Compound	Symmetry	Functional	Remark	Result	lab value
ScTeBr	Pmmn	r²SCAN+rVV10	-	largest principal effective mass of holes 30.23 m_0; energy separation to the next band at the valence band maximum 0.84 eV; smallest splitting between the lowest and next conduction bands near the conduction band minimum 0.00 eV; minimum splitting between the top two valence bands near the VBM 0.67 eV; in-plane m*_h,min 0.19 m_0; in-plane m*_h,max/m*_h,min 2.3	-
RaAg2GeSe4	I222, #23	r²SCAN+rVV10	-	largest principal effective mass of holes 0.58 m_0; energy separation to the next band at the valence band maximum 1.59 eV; smallest splitting between the lowest and next conduction bands near the conduction band minimum 1.75 eV; minimum splitting between the top two valence bands near the VBM 1.49 eV; maximum electron or hole effective mass over all directions 0.58 m_0	-
InTeI	P2_1/c, #14	r²SCAN+rVV10	-	largest principal effective mass of holes 2.65 m_0; energy separation to the next band at the valence band maximum 0.09 eV; smallest splitting between the lowest and next conduction bands near the conduction band minimum 0.09 eV; minimum splitting between the top two valence bands near the VBM 0.00 eV; in-plane m*_h,min 1.05 m_0; in-plane m*_h,max/m*_h,min 1.4	-
In6Te5Se4	P31m, #157	DFT-PBE	-	largest principal effective mass of holes 4.81 m_0; DOS effective mass m_d* for holes 2.42 m_0; energy separation to the next band at the valence band maximum 0.23 eV; minimum splitting between the top two valence bands near the VBM 0.10 eV; mean in-plane effective mass of holes m_h* 1.00 m_0	-
2H-MoTe2	-	DFT (r2SCAN)	-	largest principal effective mass of holes 2.00 m_0; energy separation to the next band at the valence band maximum 0.42 eV; smallest splitting between the lowest and next conduction bands near the conduction band minimum 0.47 eV; minimum splitting between the top two valence bands near the VBM 0.01 eV; average in-plane hole effective mass (r2SCAN) 1.10 m_0	-
ZnGa2Se4	Pmm2	DFT (r2SCAN)	-	largest principal effective mass of holes 31.28 m_0; energy separation to the next band at the valence band maximum 1.41 eV; smallest splitting between the lowest and next conduction bands near the conduction band minimum 1.28 eV; minimum splitting between the top two valence bands near the VBM 0.79 eV; energy separation between the CBM and the opposite-spin conduction band edge 0.00 eV; energy separation between the VBM and the opposite-spin valence band edge 0.00 eV	-
post-perovskite CaPtO3	-	DFT (r2SCAN)	-	largest principal effective mass of holes 23.828 m_0; energy separation to the next band at the valence band maximum 0.30 eV	-
AgHgGaSe3	Cc, #9	r²SCAN+rVV10	-	largest principal effective mass of holes 2.23 m_0; energy separation to the next band at the valence band maximum 0.06 eV; smallest splitting between the lowest and next conduction bands near the conduction band minimum 1.17 eV; minimum splitting between the top two valence bands near the VBM 0.00 eV	-
InSe	C2/m	r²SCAN+rVV10	-	largest principal effective mass of holes 5.56 m_0; energy separation to the next band at the valence band maximum 0.15 eV; smallest splitting between the lowest and next conduction bands near the conduction band minimum 0.56 eV; minimum splitting between the top two valence bands near the VBM 0.06 eV; energy separation between the CBM and the opposite-spin conduction band edge 0.00 eV; energy separation between the VBM and the opposite-spin valence band edge 0.00 eV	InSe (hexagonal): hole mass = 0.5 m_e (in the basal plane)
MnAlSi	Fdd2	r²SCAN+rVV10	-	largest principal effective mass of holes 2.09 m_0; energy separation to the next band at the valence band maximum 0.47 eV; smallest splitting between the lowest and next conduction bands near the conduction band minimum 0.68 eV; minimum splitting between the top two valence bands near the VBM 0.05 eV; heavier-carrier mean m* 1.39 m_0; electron–hole directional contrast 4.6	-
Li6CaPb2O6	R-3	DFT (r2SCAN)	-	largest principal effective mass of holes 7.78 m_0; energy separation to the next band at the valence band maximum 0.29 eV; smallest splitting between the lowest and next conduction bands near the conduction band minimum 0.96 eV; minimum splitting between the top two valence bands near the VBM 0.12 eV	-
Hf3Se2S7	P-1, #2	a calculation of effective masses (r²SCAN on HSE06+D3's structure, without spin-orbit coupling)	-	largest principal effective mass of holes 2.78 m_0; energy separation to the next band at the valence band maximum 0.20 eV; smallest splitting between the lowest and next conduction bands near the conduction band minimum 0.05 eV; minimum splitting between the top two valence bands near the VBM 0.02 eV; energy separation between the CBM and the opposite-spin conduction band edge 0.00 eV; energy separation between the VBM and the opposite-spin valence band edge 0.00 eV	-
LiBa2Fe2N3	C2/c, #15	DFT (r2SCAN)	-	largest principal effective mass of holes 9.28 m_0; energy separation to the next band at the valence band maximum 1.03 eV; smallest splitting between the lowest and next conduction bands near the conduction band minimum 0.04 eV; minimum splitting between the top two valence bands near the VBM 0.83 eV; energy separation between the CBM and the opposite-spin conduction band edge 0.00 eV; energy separation between the VBM and the opposite-spin valence band edge 0.00 eV	-
defect chalcopyrite ZnIn2Se4	-	DFT (r2SCAN)	-	largest principal effective mass of holes 0.78 m_0; energy separation to the next band at the valence band maximum 0.00 eV; smallest splitting between the lowest and next conduction bands near the conduction band minimum 1.29 eV; minimum splitting between the top two valence bands near the VBM 0.00 eV	-
Ruddlesden–Popper Cs2SnI2Cl2	I4/mmm	r²SCAN+rVV10	or more	largest principal effective mass of holes 50 m_0	-
Si3P2	Imma, #74	DFT (r2SCAN)	-	largest principal effective mass of holes 6.21 m_0; energy separation to the next band at the valence band maximum 0.69 eV; smallest splitting between the lowest and next conduction bands near the conduction band minimum 0.51 eV; minimum splitting between the top two valence bands near the VBM 0.53 eV; energy separation between the CBM and the opposite-spin conduction band edge 0.00 eV; energy separation between the VBM and the opposite-spin valence band edge 0.00 eV	-
α-GeSe	Pnma	DFT (r2SCAN)	-	largest principal effective mass of holes 0.86 m_0; energy separation to the next band at the valence band maximum 0.53 eV; smallest splitting between the lowest and next conduction bands near the conduction band minimum 1.55 eV; minimum splitting between the top two valence bands near the VBM 0.21 eV; energy separation between the CBM and the opposite-spin conduction band edge 0.00 eV; energy separation between the VBM and the opposite-spin valence band edge 0.00 eV	-
CaGeO3 perovskite	Pnma, #62	DFT (r2SCAN)	-	largest principal effective mass of holes 2.62 m_0; energy separation to the next band at the valence band maximum 0.00 eV; smallest splitting between the lowest and next conduction bands near the conduction band minimum 2.90 eV; minimum splitting between the top two valence bands near the VBM 0.00 eV; energy separation between the CBM and the opposite-spin conduction band edge 0.00 eV; energy separation between the VBM and the opposite-spin valence band edge 0.00 eV	-
AcSI	P4/nmm	DFT (r2SCAN)	-	largest principal effective mass of holes 6.98 m_0; DOS effective mass m_d* for holes 5.17 m_0; energy separation to the next band at the valence band maximum 0.00 eV; minimum splitting between the top two valence bands near the VBM 0.00 eV	-
NaCdAs	Pnma, #62	r²SCAN+rVV10	-	largest principal effective mass of holes 0.84 m_0; energy separation to the next band at the valence band maximum 0.00 eV; smallest splitting between the lowest and next conduction bands near the conduction band minimum 0.53 eV; minimum splitting between the top two valence bands near the VBM 0.00 eV; heavier-carrier mean m* 0.63 m_0; electron–hole directional contrast 1.4	-
alpha-SrCN2	Pnma, #62	DFT (r2SCAN)	-	largest principal effective mass of holes 37.02 m_0; energy separation to the next band at the valence band maximum 0.00 eV; smallest splitting between the lowest and next conduction bands near the conduction band minimum 0.36 eV; minimum splitting between the top two valence bands near the VBM 0.00 eV	-
ScI3	R-3, #148	r²SCAN+rVV10	-	largest principal effective mass of holes 1.60 m_0; energy separation to the next band at the valence band maximum 0.02 eV; smallest splitting between the lowest and next conduction bands near the conduction band minimum 0.00 eV; minimum splitting between the top two valence bands near the VBM 0.00 eV	-
InSeBr	Pmn2_1, #31	r²SCAN+rVV10	-	largest principal effective mass of holes 2.52 m_0; energy separation to the next band at the valence band maximum 0.07 eV; smallest splitting between the lowest and next conduction bands near the conduction band minimum 0.62 eV; minimum splitting between the top two valence bands near the VBM 0.00 eV; average in-plane electron effective mass 0.27 m_0	-
Rb2Cd2TeO6	C2/m	DFT (r2SCAN)	-	largest principal effective mass of holes 35.94 m_0; energy separation to the next band at the valence band maximum 0.33 eV; smallest splitting between the lowest and next conduction bands near the conduction band minimum 3.30 eV; minimum splitting between the top two valence bands near the VBM 0.08 eV; energy separation between the CBM and the opposite-spin conduction band edge 0.00 eV; energy separation between the VBM and the opposite-spin valence band edge 0.00 eV	-
inverse spinel NiAl2O4	Imma, #74	r²SCAN+U	or more	largest principal effective mass of holes 50 m_0	-
ZrSe2S	P2_1/m, #11	r²SCAN+rVV10	-	largest principal effective mass of holes 10.14 m_0; energy separation to the next band at the valence band maximum 0.14 eV; smallest splitting between the lowest and next conduction bands near the conduction band minimum 0.14 eV; minimum splitting between the top two valence bands near the VBM 0.01 eV; average in-plane electron effective mass 0.23 m_0	-
CaZrGeO5	P-1, #2	DFT (r2SCAN)	-	largest principal effective mass of holes 17.35 m_0; energy separation to the next band at the valence band maximum 0.21 eV; smallest splitting between the lowest and next conduction bands near the conduction band minimum 0.67 eV; minimum splitting between the top two valence bands near the VBM 0.03 eV	-
chalcopyrite ZnSnAs2	I-42d, #122	r²SCAN+rVV10	-	largest principal effective mass of holes 0.37 m_0; energy separation to the next band at the valence band maximum 0.00 eV; smallest splitting between the lowest and next conduction bands near the conduction band minimum 0.95 eV; minimum splitting between the top two valence bands near the VBM 0.00 eV; heavier-carrier mean m* 0.36 m_0	hole mass = 0.5 m_e (preliminary)
Mn2Ga2S5	P-3m1, #164	DFT (r2SCAN)	or more	largest principal effective mass of holes 50 m_0	-
InSeCl	Pmmn, #59	r²SCAN+rVV10	or more	largest principal effective mass of holes 50 m_0	-
TlSbS2	Cm, #8	DFT (r2SCAN)	-	largest principal effective mass of holes 0.55 m_0; energy separation to the next band at the valence band maximum 1.75 eV; smallest splitting between the lowest and next conduction bands near the conduction band minimum 1.40 eV; minimum splitting between the top two valence bands near the VBM 1.61 eV	-
BPS4	I222, #23	DFT (r2SCAN)	-	largest principal effective mass of holes 4.57 m_0; energy separation to the next band at the valence band maximum 1.06 eV; smallest splitting between the lowest and next conduction bands near the conduction band minimum 1.09 eV; minimum splitting between the top two valence bands near the VBM 0.76 eV; limited conduction-band density-of-states mass m_d from r²SCAN 1.50 m_0	-